Calculated properties

We ran rev-vdW-DF2 on the SiH<sub>2</sub>Cl<sub>2</sub> adsorbate on a Ni/Si-terminated NiSi(010) slab (bulk axes b < a < c) (remark: this method missed its lab check) and found that its E<sub>ads</sub> (negative if bound) is -0.96 eV and its formation energy relative to HCl(g), SiH<sub>4</sub>(g) and H<sub>2</sub>(g) is -2.55 eV.

We ran rev-vdW-DF2 on Pt(MeCp)Me3 adsorbed on TiN(111), with a full layer of O in the places of the next N (molecularly adsorbed at 1.08 per nm²) (remark: not checked against measurements; an idealized termination; a bond of the surface opens) and found that its adsorption energy E<sub>ads</sub> (negative = exothermic) is -0.52 eV.

We ran rev-vdW-DF2 on ruthenocene on clean Al(111) (molecularly adsorbed at 0.91 per nm²) (remark: the same calculation in r2SCAN+rVV10 missed its lab check) and found that its adsorption energy E<sub>ads</sub> (negative = exothermic) is -0.51 eV.

When AlCl3 adsorbed on Si(100)-(2×1), with one OH and one H on each dimer, and every OH on the same side of the row (coverage 0.85 per nm², intact) is calculated with RPA+rSE@PBEsol//r²SCAN+rVV10 (remark: not checked against measurements; counts from the monomer, though the vapour can be largely dimers), the adsorption energy E<sub>ads</sub> (negative = exothermic) is -1.98 eV.

When Sb(NMe2)3 adsorbed on α-cristobalite SiO2(101) with 4.9 single silanols per nm² (coverage 0.61 per nm², intact) is calculated with HSE06-D3//r²SCAN+rVV10 (remark: the same calculation in r2SCAN+rVV10 missed its lab check; at best metastable, as a reacted form is lower in r2SCAN+rVV10), the adsorption energy E<sub>ads</sub> (negative = exothermic) is -1.18 eV.

When WCl<sub>5</sub>-adsorbed hydroxylated m-HfO<sub>2</sub> (-111) surface, 2.3 bridging and 2.3 terminal OH groups/nm² (molecularly adsorbed at 0.76 per nm²) is calculated with rev-vdW-DF2//r²SCAN+rVV10 (remark: not checked against measurements; at best metastable, as a reacted form is lower in r2SCAN+rVV10; a bond of the surface opens), the adsorption energy E<sub>ads</sub> (negative = exothermic) is -2.70 eV.

We ran HSE06-D3//r²SCAN+rVV10 on Pt(MeCp)Me3 adsorbed on AlN(0001), with NH2 on three in four of the top Al atoms and NH3 on the rest (molecularly adsorbed at 1.00 per nm²) (remark: not checked against measurements; the slab has an unscreened polarization field) and found that its adsorption energy E<sub>ads</sub> (negative = exothermic) is -0.68 eV.

We ran r²SCAN+rVV10//rev-vdW-DF2 on H<sub>2</sub> adsorbed on F-precovered Mo(110) with 7.1 F atoms per nm² (1.12 nm² surface supercell) (remark: the same calculation in rev-vdW-DF2 missed its lab check on clean surfaces; the layer rearranges into a higher form than its reference, and a lower one may exist) and found that its E<sub>ads</sub> (negative if bound) is -0.23 eV.

When Co(CO)<sub>3</sub>(NO) on Si-terminated CoSi<sub>2</sub>(111) with a preadsorbed CO density of 3.6 × 10¹⁴ cm⁻² (1.12 nm² surface supercell) is calculated with RPBE//rev-vdW-DF2 (remark: the same calculation in rev-vdW-DF2 missed its lab check on clean surfaces), the E<sub>ads</sub> (negative if bound) is 0.20 eV and the ΔE<sub>ads</sub> relative to the clean surface (positive = weaker adsorption) is -0.01 eV.

We ran vdW-DF2 on GaCl<sub>3</sub> adsorbed on Ru(0001) precovered with 1 ML H in fcc hollows (molecularly adsorbed at 0.99 per nm²) (remark: not checked against measurements; counts from the monomer, though the vapour can be largely dimers) and found that its adsorption energy E<sub>ads</sub> (negative = exothermic) is -0.44 eV.

We ran rev-vdW-DF2//r²SCAN+rVV10 on AlMe3 adsorbed on bare α-MoO3(010) (molecularly adsorbed at 0.77 per nm²) (remark: not checked against measurements; the gap nearly closes, so it's sensitive to the cell and method; counts from the monomer, though the vapour can be largely dimers; at best metastable, as a reacted form is lower in r2SCAN+rVV10) and found that its adsorption energy E<sub>ads</sub> (negative = exothermic) is -0.79 eV.

We ran rev-vdW-DF2//r²SCAN+rVV10 on RuCp2 adsorbed on β-Si3N4(0001) with 6.0 OH and 6.0 NH per nm² (molecularly adsorbed at 0.67 per nm²) (remark: not checked against measurements; the surface is metastable, as it has a lower form) and found that its adsorption energy E<sub>ads</sub> (negative = exothermic) is -0.53 eV.

We ran optB88-vdW//rev-vdW-DF2 on RhCl(CO)<sub>2</sub> adsorbed on H-precovered Rh(111) with 6.0 H atoms per nm² (1.01 nm² surface supercell) (remark: the same calculation in rev-vdW-DF2 missed its lab check on clean surfaces) and found that its E<sub>ads</sub> (negative if bound) is -3.34 eV and its ΔE<sub>ads</sub> relative to the clean surface (positive = weaker adsorption) is 0.19 eV.

When O<sub>2</sub>(ads) on Si-terminated TiSi<sub>2</sub>(111), C54 phase is calculated with r²SCAN+rVV10//rev-vdW-DF2 (remark: the same calculation in rev-vdW-DF2 missed its lab check; some starts fell apart, so it may be short-lived), the E<sub>ads</sub> (negative if bound) is -2.33 eV and the energy of formation from H<sub>2</sub>O(g) and H<sub>2</sub>(g) is 2.63 eV.

We ran HSE06-D3//r²SCAN+rVV10 on Al(NMe2)3 adsorbed on hydroxylated monoclinic ZrO2(-111), with 4.5 bridging OH per nm² (molecularly adsorbed at 0.75 per nm²) (remark: not checked against measurements; counts from the monomer, though the vapour can be largely dimers; a bond of the surface opens) and found that its adsorption energy E<sub>ads</sub> (negative = exothermic) is -3.69 eV.

When AlCl3 adsorbed on hydroxylated hexagonal La2O3(0001), with 10.0 OH per nm² (coverage 0.83 per nm², intact) is calculated with RPBE-D3//r²SCAN+rVV10 (remark: not checked against measurements; partly dissociated, with a bond stretched by over 18%; one of several forms of this termination; counts from the monomer, though the vapour can be largely dimers; the surface is metastable, as it has a lower form; a bond of the surface opens), the adsorption energy E<sub>ads</sub> (negative = exothermic) is -3.34 eV.

We ran RPBE on atomic S adsorbed on the clean RuAl(110) surface (adsorbate loading of 1.00 per nm²) (remark: the same calculation in r2SCAN+rVV10 missed its lab check) and found that its adsorption energy E<sub>ads</sub> (negative = exothermic) is -4.84 eV.

When Si<sub>2</sub>Cl<sub>6</sub> adsorbed on germanium (100)-(2×1) terminated with one Cl per dimer atom (molecularly adsorbed at 0.78 per nm²) is calculated with ωB97M-V//r²SCAN+rVV10 (remark: not checked against measurements), the adsorption energy E<sub>ads</sub> (negative = exothermic) is -0.46 eV.

We ran rev-vdW-DF2//r²SCAN+rVV10 on atomic Cl adsorbed on fluorinated rutile GeO2(110), with 5.6 terminal F and 5.6 bridging F per nm² (coverage 0.93 per nm²) (remark: not checked against measurements; depends on the slab's thickness) and found that its adsorption energy E<sub>ads</sub> (negative = exothermic) is -0.18 eV and its energy of adsorption from half an isolated Cl<sub>2</sub> molecule is 1.23 eV.

When ZrCp(NMe2)3 adsorbed on chlorinated rutile TiO2(110), with 2.6 terminal Cl and 2.6 bridging Cl per nm² (molecularly adsorbed at 0.87 per nm²) is calculated with r²SCAN+rVV10 (remark: not checked against measurements; the gap nearly closes, so it's sensitive to the cell and method; depends on the slab's thickness), the adsorption energy E<sub>ads</sub> (negative = exothermic) is -1.37 eV.

When MeOH adsorbed on fluorinated bixbyite Y2O3(111), with 3.1 bridging F per nm² (coverage 0.52 per nm², intact) is calculated with rev-vdW-DF2//r²SCAN+rVV10 (remark: not checked against measurements), the adsorption energy E<sub>ads</sub> (negative = exothermic) is -1.10 eV.

We ran r²SCAN+rVV10//rev-vdW-DF2 on Al(EtCp)Cl2 adsorbed on Al/Ir-terminated IrAl(110) (remark: the same calculation in rev-vdW-DF2 missed its lab check) and found that its E<sub>ads</sub> (negative if bound) is -3.62 eV and its formation energy (reference phases: Al(s), CH<sub>4</sub>(g), HCl(g), H<sub>2</sub>(g)) is 1.82 eV.

When MeCp-precovered Ir(111) (1.9 ligands/nm²) with adsorbed N<sub>2</sub>H<sub>4</sub> (1.61 nm² surface supercell) is calculated with RPBE//rev-vdW-DF2 (remark: the same calculation in rev-vdW-DF2 missed its lab check on clean surfaces), the E<sub>ads</sub> (negative if bound) is -0.31 eV.

We ran r²SCAN+rVV10 on Pt(111) with adsorbed MoF<sub>6</sub> and no other surface species or termination layer (molecularly adsorbed at 0.94 per nm²) (remark: this method missed its lab check) and found that its adsorption energy E<sub>ads</sub> (negative = exothermic) is -0.64 eV.